## intermetallic Sr2Au7Zn (P-4m2)
DFT (r2SCAN) results
reflectivity at 450 nm: 44 %
reflectivity at 550 nm: 53 %
reflectivity at 633 nm: 67 %
reflectivity at 650 nm: 67 %

## Ba2FeTiO6 (Fm-3m)
r²SCAN+U results
Ti magnetic moment: 0.05 μB

## V3Mn4Al (Pmmm)
DFT (r2SCAN) results
d_NN(V–Mn): 2.56 angstrom
d_NN(Mn–Al): 2.60 angstrom

## RhSBr (F-43m)
r²SCAN shifted to the HSE06 gap results
coefficient of direct absorption for 589 nm light: 0.12 per μm
ideal solar cell efficiency for a 0.5 μm thick absorber with direct absorption only: 16.3 %

## intermetallic Sr2PdPt3Sn4 (P-4m2)
DFT (r2SCAN) results
DOS at E_F with SOC: 0.43 per eV per atom

## intermetallic Ca3Zn2Ga (P4/mmm)
DFT (r2SCAN) results
C11: 60.5 GPa
C12: 28.1 GPa
C13: 27.2 GPa
C33: 61.3 GPa
C44: 37.9 GPa
C66: 38.4 GPa

## bismuth neptunium chloride (BiNpCl6) (R-3)
r²SCAN+rVV10 results
abs(m_spin) on Np (SOC): 3.51 μB
total m_s (with SOC): 3.85 μB per formula unit

## TaWCr2 (Fm-3m)
DFT (r2SCAN) results
density of states at the Fermi level: 0.57 per eV per atom

## intermetallic YPt3Sn (I4mm)
DFT (r2SCAN) results
unscreened free-carrier plasma energy ħω_p: 4.09 eV
lowest unscreened intraband plasma energy over electric-field directions: 3.89 eV
lowest volume plasmon energy E_p: 12.49 eV
opaque-surface solar absorptance α_sol: 43 %
VLT (10 nm film): 21 %
bandwidth of hyperbolic dispersion: 0.00 eV

## IrPTe (P21/c)
hybrid DFT (HSE06) results
computed band gap: 1.34 eV

## CsLiBaP2O7 (P21/c)
DFT (r2SCAN) results
E_f: -2.75 eV per atom

## intermetallic IrPdPt (P3m1)
DFT (r2SCAN) results
reflectivity at 450 nm: 72 %
reflectivity at 550 nm: 77 %
reflectivity at 633 nm: 79 %
reflectivity at 650 nm: 80 %

## Sr2Ag4Zn3Ga (P-4m2)
DFT (r2SCAN) results
remark: metallic, and in good metals electrons carry most of the heat
B/G ratio: 4.07
longitudinal elastic wave velocity (v_l): 3.44 km/s
v_t: 1.48 km/s
Debye velocity: 1.67 km/s
Debye characteristic temperature: 178 K
minimum lattice thermal conductivity: 0.46 W m-1 K-1

## intermetallic LaPdBi2 (I4/mmm)
r²SCAN+rVV10 results
density of states at the Fermi level: 0.58 per eV per atom

## La4GaAsSe2 (P2/m)
r²SCAN+rVV10 results
density of states at the Fermi level: 0.29 per eV per atom

## gadolinium gallium oxide (Gd3Ga5O12) (Ia-3d)
DFT (r2SCAN) results
⟨q_Bader⟩(Gd): 2.20 e
⟨q_Bader⟩(Ga): 1.95 e
⟨q_Bader⟩(O): -1.36 e

## rubidium palladium oxide (Rb3PdO2) (Pnnm)
r²SCAN+rVV10 results
E_f: -1.00 eV per atom

## hafnium titanium selenide (HfTiSe4) (P2/m)
r²SCAN+rVV10 results
DOS at E_F with SOC: 0.05 per eV per atom

## intermetallic Zr6Co2Rh (Immm)
DFT (r2SCAN) results
density of states at the Fermi level: 0.77 per eV per atom

## SrAgScSe2S (Cmcm)
DFT (r2SCAN) results
C44: 21.5 GPa
C55: 28.8 GPa
C66: 35.1 GPa

## intermetallic TaAgAl2 (P4/mmm)
DFT (r2SCAN) results
volume-normalised absorption cross-section of a small spherical particle in water over 400–700 nm: 13 μm²/μm³
volume-normalised absorption cross-section of a small spherical particle in water over 700–1350 nm: 4.8 μm²/μm³

## YMg4Pt (Pmma)
DFT (r2SCAN) results
incompressibility: 57 GPa

## potassium lanthanum cerium sulfide (K3La3CeS8) (R-3m)
r²SCAN + SOC results
r2SCAN E_g w/ SOC: 1.54 eV

## CoNb3(PO4)6 (P1)
r²SCAN+U results
C44: 33.3 GPa
C55: 29.6 GPa
C66: 54.0 GPa
C14: 3.1 GPa
C15: 7.5 GPa
C16: 1.5 GPa